First-principles data

threefold-coordinated F in 3 nm HfO2 on 1.6 nm SiO2 with a +0.2 V dipole was studied in HSE06 trap levels in a Markov noise model with charge-sheet steps, where its log10 of the random telegraph noise in µV equals 2.24.